r2SCAN shifted to the HSE06 gap gives O3Y2 in Pbca, #61 a refractive index n along [100] at λ = 589 nm of 1.97, a real part of the refractive index for E ∥ b at 589 nm of 1.95 and a real part of the refractive index for E ∥ c at 589 nm of 1.95. Experiment gives O3Y2 (Ia-3) a refractive index of 1.92 (mean index). Experiment gives O3Y2 (bixbyite, Ia-3) a refractive index of 1.91 (at 589 nm).
r2SCAN+rVV10 shifted to the HSE06 gap predicts that BaTmAgSe3 in Cmcm has a refractive index n along [100] at λ = 589 nm of 2.80, a real part of the refractive index for E ∥ b at 589 nm of 2.71 and a real part of the refractive index for E ∥ c at 589 nm of 2.77.
r2SCAN+U shifted to the HSE06 gap predicts that ZnV2O4 in P1 has a refractive index (589 nm, 45° from c) of 2.23, a RI at 589 nm (vibration direction 54° from a) of 2.25 and a RI at 589 nm (vibration direction 37° from a) of 2.34.
r2SCAN+rVV10 shifted to the HSE06 gap gives Ba2PoO in P4/nmm an ordinary-ray index of refraction at a wavelength of 589 nm of 2.53 and a real part of the refractive index for E ∥ c at 589 nm of 2.40.
r2SCAN shifted to the HSE06 gap gives CuInS2 in Pnma, #62 a refractive index n along [100] at λ = 589 nm of 3.41, a real part of the refractive index for E ∥ b at 589 nm of 3.48 and a real part of the refractive index for E ∥ c at 589 nm of 4.03. As measured, CuInS2 (I-42d) has a refractive index of 2.5366 (at 10000 nm, in the basal plane) and a refractive index of 2.5225 (at 10000 nm, along c).
r2SCAN+U shifted to the HSE06 gap gives BaCaCrF7 in P21/c, #14 a RI at 589 nm (vibration direction 23° from a) of 1.52, a real part of the refractive index for E ∥ b at 589 nm of 1.53 and a refractive index (589 nm, 25° from c) of 1.54.
r2SCAN shifted to the HSE06 gap+SOC gives Sc2PoS2 in Immm a refractive index n along [100] at λ = 589 nm of 3.92, a real part of the refractive index for E ∥ b at 589 nm of 3.18 and a real part of the refractive index for E ∥ c at 589 nm of 3.62.
r2SCAN+rVV10 shifted to the HSE06 gap gives SbS2 in C2/m a refractive index at 589 nm normal to the ab plane of 3.28, a refractive index n along [100] at λ = 589 nm of 4.20 and a real part of the refractive index for E ∥ b at 589 nm of 4.54.